According to DD-PBE0 on HSE06 geometries, Si on Ga's site next to a vacancy of Ga in zinc-blende GaAs (F-43m) (charge -1, spin 1/2, about C1 symmetry, nucleus: As with 4 Ga at 2.45 to 2.48 Å, 4.08 Å from the atom with the most spin) (remark: the isotropic part lacks core polarization) has an isotropic hyperfine coupling to arsenic-75 of 14.1 MHz and a ⁷⁵As dipolar hyperfine coupling A_dip (A∥ = A_iso + 2A_dip) of 16.4 MHz.